DFT results

Q: What does DFT-PBEsol give for the (110) face of tetragonal molybdenum dioxide (9.8 Å thick layer) (remark: doubtful)?
A: The work function is 4.12 eV.
As measured, MoO2 (P21/c) has a work function of 5.9 eV (photoemission spectroscopy).

Q: What does DFT-HSE06 give for the (100) surface of V4Al3 in I4/mmm (6.2 Å film)?
A: The work function is 3.44 eV.

Task: estimate the DFT (LDA) result for the (0001) face of Ag$_{6}$Al in R-3 (7.0 Å thick layer).
Answer: work function 4.86 eV

Task: estimate the r2SCAN+SOC result for the (11-20) face of TaMo$_{3}$C$_{2}$N$_{2}$ in P-6m2 (7.2 Å thick layer).
Answer: work function 3.99 eV

Q: What does DFT-PBEsol give for the (110) face of Ba$_{2}$SrGa in P4/mmm (5.8 Å thick layer)?
A: The work function is 2.55 eV.

Q: What does DFT-HSE06 give for the (101) face of Ti$_{4}$TaRu$_{5}$ in P4/mmm (12.0 Å thick layer)?
A: The work function is 3.66 eV.

Q: What does DFT-PBEsol give for the (110) face of Cr$_{4}$Fe$_{5}$ in I4/mmm (11.8 Å thick layer)?
A: The work function is 5.10 eV.

Q: What does DFT-HSE06 give for the (110) surface of RuNi3Al4 in P4/mmm (8.3 Å film)?
A: The work function is 4.86 eV.

Q: What does DFT-r2SCAN give for the (11-20) face of CaYS$_{2}$ in P6$_{3}$/mmc (7.7 Å thick layer)?
A: The work function is 2.53 eV.

Task: estimate the DFT-r2SCAN result for the (100) face of MoCo$_{3}$Ni$_{4}$ in I4/mmm (3.5 Å thick layer).
Answer: work function 4.64 eV

Q: What does r2SCAN+SOC give for the (110) surface of Ru2Ir3Zn in P4/mmm (3.8 Å film)?
A: The work function is 5.15 eV.

Task: estimate the vdW-DF3-opt1 result for a slab model of the (100) surface of HfPtPd$_{2}$ (approximately 10 Å in thickness, {110}-oriented in the parent tetragonal frame, silver in place of the outermost palladium).
Answer: work function 4.68 eV

Task: estimate the r2SCAN+SOC result for the (010) face of Hf$_{3}$Ti$_{2}$In in Cmmm (13.2 Å thick layer).
Answer: work function 3.99 eV

Q: What does DFT-PBEsol give for a slab model of the (0001) surface of Ti$_{4}$In$_{3}$ (~12 Å thick ({0001} of the parent hexagonal lattice))?
A: The work function is 4.36 eV.

Task: estimate the DFT-r2SCAN result for the (11-20) face of Nb$_{2}$CSi in P6$_{3}$/mmc (6.4 Å thick layer).
Answer: work function 3.96 eV

Q: What does HSEsol give for the (100) face of Ru$_{3}$Rh in Imm2 (4.0 Å thick layer)?
A: The work function is 4.58 eV.